DFT results

InI, 2D form; TPSS; conduction band minimum below the vacuum level: 2.56 eV
NiMn3N (Pm-3m, no. 221); LDA (VWN); net magnetic moment μ: 0.00 μB per atom
K3GdF6 (P21/c); PBE+U; volume per atom: 19.9 Å³/atom
Zr3Hf3C2N2 (Pm, no. 6), +1.6% biaxial strain in the (010) plane; DFT (PBE); electronic density of states near the Fermi level (within about 0.2 eV): 0.588 states/eV per atom
GaSc2N3 (P-3m1, no. 164), on the lattice of Sc2AlN3; SevenNet-0 (machine-learned potential) (remark: without LO-TO splitting); highest phonon wavenumber at q = 0 (without LO–TO splitting): 683 1/cm
GeSiCSn (Pmm2), at 10 GPa; PET-OMat-S (machine-learned potential); volume per atom: 16.9 Å³/atom
In3GaSe3S (P3m1), +3% biaxial strain in the (0001) plane, other dimensions held; PBE+D3(BJ); mean distance to the closest neighbouring atom: 2.615 angstrom; shortest S–neighbor distance in the first coordination shell: 2.571 angstrom; longest S–X distance (X = first-shell neighbor): 2.571 angstrom
Mg3Cu5O8 (Pm); DFT (PBEsol); formation energy: -1.27 eV atom⁻¹
RuPdGeSi (Pmn2_1, no. 31); PET-OMat-S (machine-learned potential); volume per atom: 14.9 Å³/atom
FeAlBi2O6 (R3, no. 146), +3% uniaxial strain along [0001]; HSEsol (remark: not the ground state); net magnetic moment μ: 0.50 μB per atom
Fe5W3 (Im-3m), on the lattice of Mo5W3; WC; electronic density of states near the Fermi level (within about 0.2 eV): 0.997 states/eV per atom; spin polarization ratio near the Fermi energy: 33.33 %; max. atomic spin moment ms: 2.831 μ_B
BaCaSn2O6 (P4/mmm), on the lattice of BaPbSn2O6; DFT (PBEsol); mean distance to the closest neighbouring atom: 2.206 angstrom; average distance from the Ca site to its 12 nearest neighbors: 2.857 angstrom
NbP (P6_3/mmc, no. 194), started as NiAs type; DFT (PBE) (remark: doubtful); Fermi-surface average of vF: 3.055 10⁵ m/s
moncheite (PtTe2); rev-vdW-DF2; density: 9.934 g cm⁻³; mean distance to the closest neighbouring atom: 2.721 angstrom; unit-cell edge length a: 4.071 angstrom; unit-cell parameter c: 5.244 angstrom; average distance from the Pt site to its 6 nearest neighbors: 2.721 angstrom [lab value: density 10.16 g/cm³ (moncheite), a = 4.023, c = 5.22 Å (CdI2 type, single crystal)]
SnCa (Cmcm, no. 63); PET-OMat-S (machine-learned potential); volume per atom: 30.8 Å³/atom
NiAl7 (I4/mmm), +3.6% biaxial strain in the (001) plane; PET-OMAD-S (machine-learned potential); strain energy per atom: 17.67 meV/atom; average in-plane normal stress (+ tensile, − compressive): 4.662 GPa
Ge4C (Imma, no. 74); PW91 (remark: doubtful: it includes the strain energy of another functional's geometry); formation energy: 0.64 eV atom⁻¹
CsRbAgBiCl6 (F-43m); DFT (PBEsol); formation energy: -1.36 eV atom⁻¹
ZnBe2F6 (C222, no. 21), +2.4% biaxial strain in the (001) plane, other dimensions held; DFT (PBEsol); strain energy per atom: 4.521 meV/atom; average in-plane normal stress (+ tensile, − compressive): 2.175 GPa
ZrTi3Si2Ge2 (Pm), -0.5% biaxial strain in the (001) plane; r2SCAN meta-GGA; volume per atom: 16.0 Å³/atom
Ni2LaGe2 (I4/mmm, no. 139); DFT (PBE); density: 7.559 g cm⁻³; mean distance to the closest neighbouring atom: 2.569 angstrom; unit-cell edge length a: 4.217 angstrom; unit-cell parameter c: 9.919 angstrom; average distance from the Ge site to its 5 nearest neighbors: 2.454 angstrom [lab value: a = 4.187, c = 9.918 Å (CeAl2Ga2 type)]
SnHfSr2O6 (P4/mmm, no. 123), at 6 GPa; PET-OMat-S (machine-learned potential); volume per atom: 13.5 Å³/atom
wurtzite Si0.5Ge0.5, -2.4% biaxial strain in the (0001) plane; DFT (PBEsol); unit-cell edge length a: 3.807 angstrom; unit-cell parameter c: 6.491 angstrom; density: 4.106 g cm⁻³; mean distance to the closest neighbouring atom: 2.355 angstrom; shortest Ge–neighbor distance in the first coordination shell: 2.355 angstrom; longest Ge–X distance (X = first-shell neighbor): 2.399 angstrom
BiSbSeTe2 (P2_1/m, no. 11); MACE-MPA-0+D3(BJ) (machine-learned potential); volume per atom: 31.1 Å³/atom